DFT results

| Crystal | Symmetry | System | Theory | Electron work function [eV] |
|---|---|---|---|---|
| LaPt2ZnSi | P4/nmm | (100) facet, 6.3 Å thick | DFT-PBEsol | 3.84 |